Formula	Space group	Case	Functional	avg. NN distance r_NN [angstrom]	Extent of the slab's atomic coordinates along the surface normal [angstrom]	Separation of the closest pair of atoms [angstrom]
Ag2SbF8	C2/m, No. 12	(100) surface, 10.0 Å slab	r²SCAN	2.005	8.270	1.868